DFT results

PBE0 gives the Ca_Y–Ca_Y center in cubic yttrium(III) oxide (Ia-3) (remark: the host may rearrange around Ca_Y–Ca_Y(+1); the host may rearrange around Ca_Y(+1)) an association energy (energy cost of separating the pair) for Ca_Y (q = 0) + Ca_Y (q = +1) ⇌ (Ca_Y–Ca_Y) (q = +1) of 0.70 eV.

HSE06 gives Na on Cd's site next to P on Te's site in zinc-blende CdTe (F-43m) an association energy (energy cost of separating the pair) for Fermi energy at mid-gap of -0.35 eV and an association energy (energy cost of separating the pair) for Fermi energy at the conduction band edge of -0.67 eV.

r2SCAN predicts that the F_O–F_O center in cubic scandium(III) oxide (Ia-3) has an association energy (energy cost of separating the pair) for F_O (q = +1) + F_O (q = +1) ⇌ (F_O–F_O) (q = +2) of -0.24 eV, an association energy (energy cost of separating the pair) for F_O (q = 0) + F_O (q = 0) ⇌ (F_O–F_O) (q = 0) of 0.15 eV, an association energy (energy cost of separating the pair) for F_O (q = -1) + F_O (q = 0) ⇌ (F_O–F_O) (q = -1) of 0.22 eV and an association energy (energy cost of separating the pair) for F_O (q = -1) + F_O (q = -1) ⇌ (F_O–F_O) (q = -2) of -0.02 eV.

PBE0 gives Al on B's site next to Be on B's site in h-BN (P63/mmc) an association energy (energy cost of separating the pair) for Al_B (q = 0) + Be_B (q = 0) ⇌ (Al_B–Be_B) (q = 0) of 0.61 eV and an association energy (energy cost of separating the pair) for Al_B (q = 0) + Be_B (q = -1) ⇌ (Al_B–Be_B) (q = -1) of 0.04 eV.

PBE0 predicts that the H_i–H_i center in A-lanthanum(III) oxide has an association energy (energy cost of separating the pair) for H_i (q = +1) + H_i (q = +1) ⇌ (H_i–H_i) (q = +2) of 0.18 eV, an association energy (energy cost of separating the pair) for H_i (q = -1) + H_i (q = +1) ⇌ (H_i–H_i) (q = 0) of 0.52 eV and an association energy (energy cost of separating the pair) for H_i (q = -1) + H_i (q = -1) ⇌ (H_i–H_i) (q = -2) of -0.12 eV.

PBE0 gives the Hf_Si–C_Si center in alpha-quartz silicon dioxide (P3221) (remark: C_Si–Hf_Si(-2) can rearrange into a lower defect; C_Si–Hf_Si(-2) has rearranged away from the named sites; the host may rearrange around C_Si–Hf_Si(-2); C_Si–Hf_Si can rearrange into a lower defect; some electrons of C_Si(-2) may be the host's own; the host may rearrange around C_Si(-2)) an association energy (energy cost of separating the pair) for C_Si (q = -2) + Hf_Si (q = 0) ⇌ (C_Si–Hf_Si) (q = -2) of 2.42 eV.

HSE06 predicts that the Y_Hf–In_Hf center in monoclinic hafnium dioxide (remark: the host may rearrange around In_Hf–Y_Hf(0)) has an association energy (energy cost of separating the pair) for In_Hf (q = 0) + Y_Hf (q = 0) ⇌ (In_Hf–Y_Hf) (q = 0) of 1.15 eV.

HSE06 gives the N_O–N_O center in rhombohedral lanthanum aluminum oxide (R-3c) an association energy (energy cost of separating the pair) for neutral pair from neutral constituents of 1.07 eV.

r2SCAN predicts that F on O's site next to Zr on In's site in bixbyite In2O3 (Ia-3) has an association energy (energy cost of separating the pair) for F_O (q = +1) + Zr_In (q = +1) ⇌ (F_O–Zr_In) (q = +2) of -0.47 eV.

HSE06 predicts that the N_O–Cu_Zn center in wurtzite zinc(II) oxide (P63mc) has an association energy (energy cost of separating the pair) for Cu_Zn (q = 0) + N_O (q = +2) ⇌ (Cu_Zn–N_O) (q = +2) of 1.26 eV, an association energy (energy cost of separating the pair) for Cu_Zn (q = 0) + N_O (q = 0) ⇌ (Cu_Zn–N_O) (q = 0) of 0.43 eV and an association energy (energy cost of separating the pair) for Cu_Zn (q = 0) + N_O (q = -1) ⇌ (Cu_Zn–N_O) (q = -1) of 0.31 eV.

r2SCAN gives the V_Te–Cl_Te center in cubic zinc telluride (remark: the host may rearrange around Cl_Te–v_Te(+1); v_Te can rearrange into a lower defect) an association energy (energy cost of separating the pair) for Cl_Te (q = +1) + V_Te (q = 0) ⇌ (Cl_Te–V_Te) (q = +1) of 0.49 eV.

r2SCAN gives the Si_Al–Cl_O center in α-aluminium oxide an association energy (energy cost of separating the pair) for Cl_O (q = +1) + Si_Al (q = +1) ⇌ (Cl_O–Si_Al) (q = +2) of -0.45 eV and an association energy (energy cost of separating the pair) for Cl_O (q = +1) + Si_Al (q = -1) ⇌ (Cl_O–Si_Al) (q = 0) of 1.48 eV.

HSE06 gives the V_Sn–Ta_Sn center in rutile stannic oxide (remark: Ta_Sn–v_Sn can rearrange into a lower defect; v_Sn(-4) may not be converged; v_Sn can rearrange into a lower defect) an association energy (energy cost of separating the pair) for Fermi energy at the conduction band edge of 3.01 eV.

r2SCAN predicts that the V_O–Al_Ge center in tetragonal germanium oxide has an association energy (energy cost of separating the pair) for Al_Ge (q = -1) + V_O (q = +2) ⇌ (Al_Ge–V_O) (q = +1) of 0.86 eV and an association energy (energy cost of separating the pair) for Al_Ge (q = -1) + V_O (q = 0) ⇌ (Al_Ge–V_O) (q = -1) of 0.23 eV.

r2SCAN gives W on Hf's site next to Y on Zr's site in HfZrO4 (Pc) (an ordered alloy) (remark: some electrons of W_Hf–Y_Zr(-7) may be the host's own; W_Hf–Y_Zr(-7) may not be converged; some electrons of W_Hf(-6) may be the host's own; W_Hf(-6) may not be converged; the host may rearrange around W_Hf(-6)) an association energy (energy cost of separating the pair) for W_Hf (q = -6) + Y_Zr (q = -1) ⇌ (W_Hf–Y_Zr) (q = -7) of -0.31 eV.

HSE06 predicts that the V_Ga–Be_Ga center in monoclinic gallia (remark: Be_Ga–v_Ga(-4) may not be converged; Be_Ga–v_Ga can rearrange into a lower defect; v_Ga can rearrange into a lower defect) has an association energy (energy cost of separating the pair) for Fermi energy at the conduction band edge of -0.86 eV.

PBE0 gives the H_i–Ca_Al center in wurtzite aluminium nitride an association energy (energy cost of separating the pair) for Ca_Al (q = 0) + H_i (q = +1) ⇌ (Ca_Al–H_i) (q = +1) of 1.10 eV, an association energy (energy cost of separating the pair) for Ca_Al (q = -1) + H_i (q = +1) ⇌ (Ca_Al–H_i) (q = 0) of 1.63 eV and an association energy (energy cost of separating the pair) for Ca_Al (q = -1) + H_i (q = -1) ⇌ (Ca_Al–H_i) (q = -2) of -0.25 eV.

HSE06 predicts that the N_i–As_N center in wurtzite gallium(III) nitride (remark: As_N–N_i(+3) has rearranged away from the named sites) has an association energy (energy cost of separating the pair) for Fermi energy at the valence band edge of 1.60 eV.

r2SCAN predicts that the Sn_Ga–Ga_As center in zinc-blende gallium(III) arsenide (remark: Ga_As–Sn_Ga(0) can rearrange into a lower defect) has an association energy (energy cost of separating the pair) for Ga_As (q = -1) + Sn_Ga (q = +1) ⇌ (Ga_As–Sn_Ga) (q = 0) of 0.77 eV.

r2SCAN predicts that F on O's site next to a vacancy of Si in HfSiO4 (I41/amd) (remark: F_O–v_Si can rearrange into a lower defect; v_Si(-4) may not be converged; v_Si can rearrange into a lower defect) has an association energy (energy cost of separating the pair) for F_O (q = +1) + V_Si (q = -4) ⇌ (F_O–V_Si) (q = -3) of 3.43 eV.

HSE06 predicts that Al on Si's site next to P on Si's site in Si2N2O (Cmc21) has an association energy (energy cost of separating the pair) for Fermi energy at the valence band edge of 0.43 eV, an association energy (energy cost of separating the pair) for Fermi energy at mid-gap of 1.05 eV and an association energy (energy cost of separating the pair) for neutral pair from neutral constituents of 5.67 eV.

HSE06 gives La on Zr's site next to a vacancy of O in monoclinic ZrO2 (P21/c) an association energy (energy cost of separating the pair) for Fermi energy at mid-gap of 1.05 eV, an association energy (energy cost of separating the pair) for Fermi energy at the conduction band edge of 0.13 eV and an association energy (energy cost of separating the pair) for neutral pair from neutral constituents of 4.06 eV.

HSE06 predicts that the C_As–C_As center in B3 aluminium arsenide has an association energy (energy cost of separating the pair) for Fermi energy at the valence band edge of -0.62 eV, an association energy (energy cost of separating the pair) for Fermi energy at mid-gap of -0.62 eV, an association energy (energy cost of separating the pair) for Fermi energy at the conduction band edge of -0.62 eV and an association energy (energy cost of separating the pair) for neutral pair from neutral constituents of -0.62 eV.

HSE06 predicts that the F_i–Sb_Ge center in diamond-cubic germanium (Fd-3m) has an association energy (energy cost of separating the pair) for Fermi energy at the valence band edge of 0.17 eV, an association energy (energy cost of separating the pair) for Fermi energy at mid-gap of 0.41 eV, an association energy (energy cost of separating the pair) for Fermi energy at the conduction band edge of 0.41 eV and an association energy (energy cost of separating the pair) for neutral pair from neutral constituents of 1.16 eV.